At the HSEsol level, the (001) surface of zirconium platinum germanide (ZrPtGe) (Pnma, orthorhombic) (15.3 Å thick) shows a vacuum work function of 4.19 eV.